DFT results

| formula | symmetry | functional | ΔH_f [eV/atom] |
|---|---|---|---|
| Rh2ZnTe | R-3m, #166 | r2SCAN | -0.32 |
| Zn2SnSiN4 | Pmn21, #31 | r2SCAN+rVV10 | -0.57 |